Computed values

* PdO2F (space group C2221), on the lattice of NiO2F: GGA-PBEsol D(E) averaged from about 0.2 eV below to about 0.2 eV above E_F 0.384 states/eV per atom
* Ba2Zn4Bi3P (space group C222), +3% biaxial strain in the (001) plane, other dimensions held: GGA-PBEsol (remark: doubtful) D(E) averaged from about 0.2 eV below to about 0.2 eV above E_F 0.253 states/eV per atom, strain energy 16.01 meV atom⁻¹
* LaInGaSn (space group Pmmm): LDA D(E) averaged from about 0.2 eV below to about 0.2 eV above E_F 0.468 states/eV per atom
* Ti3Zn2Al (space group P4/mmm): AM05 D(E) averaged from about 0.2 eV below to about 0.2 eV above E_F 1.004 states/eV per atom
* ZrNiCuAl (space group F-43m): SCAN D(E) averaged from about 0.2 eV below to about 0.2 eV above E_F 0.425 states/eV per atom, average Fermi velocity 3.977 10⁵ m/s
* MgLa2N2 (space group I4/mmm): WC D(E) averaged from about 0.2 eV below to about 0.2 eV above E_F 0.373 states/eV per atom
* zirconium monogermanide (ZrGe) (space group P63/mmc): GGA-PBEsol D(E) averaged from about 0.2 eV below to about 0.2 eV above E_F 0.161 states/eV per atom, average Fermi velocity 5.239 10⁵ m/s, direction-averaged Drude plasma frequency 2.707 eV, ħω_p,ab 2.449 eV, ħω_p,c 3.160 eV, ρ_0λ averaged over transport directions 43.41 10⁻¹⁶ Ω m²
* CsCl-type cobalt monosilicide (space group Pm-3m), +0.5% uniaxial strain along [001]: MS0 D(E) averaged from about 0.2 eV below to about 0.2 eV above E_F 0.126 states/eV per atom, near-E_F spin polarization 42.38 %, largest on-site spin moment 0.964 μB, strain energy 0.212 meV atom⁻¹, stress along the uniaxial loading direction (positive for tension) 1.209 GPa
* Nb2Ta2CN3 (space group P3m1): optPBE-vdW D(E) averaged from about 0.2 eV below to about 0.2 eV above E_F 0.532 states/eV per atom
* CaPtNiSi2 (space group I-4m2): optB88-vdW+SOC D(E) averaged from about 0.2 eV below to about 0.2 eV above E_F 0.570 states/eV per atom
* HfTi2Te6 (space group P-31m): LDA D(E) averaged from about 0.2 eV below to about 0.2 eV above E_F 0.492 states/eV per atom
* ZrAuCu4 (space group P6/mmm): r²SCAN D(E) averaged from about 0.2 eV below to about 0.2 eV above E_F 0.475 states/eV per atom
* LaTiSi (space group P4/nmm): GGA-PBEsol D(E) averaged from about 0.2 eV below to about 0.2 eV above E_F 1.236 states/eV per atom, C11 102.9 GPa, C12 58.06 GPa, C13 51.02 GPa, C33 104.4 GPa, C44 -12.16 GPa
* HfTaWMo (space group Cmm2): AM05 D(E) averaged from about 0.2 eV below to about 0.2 eV above E_F 0.979 states/eV per atom, average Fermi velocity 4.451 10⁵ m/s
* ScPb (space group Cmcm): GGA-PBEsol D(E) averaged from about 0.2 eV below to about 0.2 eV above E_F 0.637 states/eV per atom, average Fermi velocity 4.096 10⁵ m/s
* In3Al2N4As (space group R3m): rVV10 (remark: doubtful) D(E) averaged from about 0.2 eV below to about 0.2 eV above E_F 0.055 states/eV per atom
* MoAu3 (space group R-3m): HSE D(E) averaged from about 0.2 eV below to about 0.2 eV above E_F 0.536 states/eV per atom, average Fermi velocity 6.475 10⁵ m/s
* SrRuSi3 (space group I4mm), on the lattice of SrRuGe3: LAK D(E) averaged from about 0.2 eV below to about 0.2 eV above E_F 0.543 states/eV per atom
* vanadium aluminum carbide (V2AlC) (space group R3m): HSE D(E) averaged from about 0.2 eV below to about 0.2 eV above E_F 0.417 states/eV per atom, average Fermi velocity 4.254 10⁵ m/s
* NiCuAl2 (space group R3m): r²SCAN D(E) averaged from about 0.2 eV below to about 0.2 eV above E_F 0.333 states/eV per atom, direction-averaged Drude plasma frequency 5.873 eV, ħω_p,ab 5.243 eV, ħω_p,c 6.965 eV, ρ_0λ averaged over transport directions 11.12 10⁻¹⁶ Ω m², basal-plane resistivity scaling figure of merit (ρ_0λ) 11.24 10⁻¹⁶ Ω m²
* Mg2TiAl (space group P4/mmm), on the lattice of Mg2TiSn: WC D(E) averaged from about 0.2 eV below to about 0.2 eV above E_F 0.636 states/eV per atom, average Fermi velocity 3.491 10⁵ m/s
* Hg2OS (space group Cm), on the lattice of Cd2OS: GGA-PBEsol D(E) averaged from about 0.2 eV below to about 0.2 eV above E_F 0.065 states/eV per atom
* Sr2Mg2SiGe (space group P4mm), -2.25% uniaxial strain along [110], other dimensions held: r²SCAN D(E) averaged from about 0.2 eV below to about 0.2 eV above E_F 0.046 states/eV per atom, strain energy 4.103 meV atom⁻¹, stress along the uniaxial loading direction (positive for tension) -2.318 GPa
* trigonal barium disilicide, +5.4% shear strain between [0001] and [1-100]: LDA D(E) averaged from about 0.2 eV below to about 0.2 eV above E_F 0.375 states/eV per atom, average Fermi velocity 5.729 10⁵ m/s, strain energy 12.02 meV atom⁻¹, tangential stress 2.952 GPa
* MgCuAl (space group Imma): HSE D(E) averaged from about 0.2 eV below to about 0.2 eV above E_F 0.194 states/eV per atom
* TiNbRu3Ga (space group Amm2), +3% uniaxial strain along [001]: HSE D(E) averaged from about 0.2 eV below to about 0.2 eV above E_F 0.105 states/eV per atom, strain energy 12.53 meV atom⁻¹, stress along the uniaxial loading direction (positive for tension) 9.189 GPa
* ordered Hf0.25Zr0.75C (space group Cm), on the lattice of HfZr3B4: SG4 D(E) averaged from about 0.2 eV below to about 0.2 eV above E_F 0.198 states/eV per atom
* Zr6PdSi2 (space group P-62m): rSCAN D(E) averaged from about 0.2 eV below to about 0.2 eV above E_F 0.953 states/eV per atom
* Nb2MoAu (space group Fm-3m): PBEsol+SOC D(E) averaged from about 0.2 eV below to about 0.2 eV above E_F 0.972 states/eV per atom, average Fermi velocity 3.232 10⁵ m/s
* W2Al (space group I4/mmm): HSE D(E) averaged from about 0.2 eV below to about 0.2 eV above E_F 0.574 states/eV per atom, average Fermi velocity 4.820 10⁵ m/s, Voigt–Reuss–Hill shear modulus 106.3 GPa, Hill Young's modulus E_H 277.0 GPa, C11 369.6 GPa, C12 185.8 GPa
* Pd3In (space group Pm-3m), +0.8% uniaxial strain along [110]: HSE D(E) averaged from about 0.2 eV below to about 0.2 eV above E_F 0.477 states/eV per atom, average Fermi velocity 5.358 10⁵ m/s, strain energy 0.201 meV atom⁻¹, stress along the uniaxial loading direction (positive for tension) 0.602 GPa
* Sn3C (space group R-3m): GGA-PBEsol D(E) averaged from about 0.2 eV below to about 0.2 eV above E_F 0.393 states/eV per atom, direction-averaged Drude plasma frequency 7.705 eV, ħω_p,ab 8.134 eV, ħω_p,c 6.764 eV, ρ_0λ averaged over transport directions 9.694 10⁻¹⁶ Ω m², basal-plane resistivity scaling figure of merit (ρ_0λ) 9.097 10⁻¹⁶ Ω m²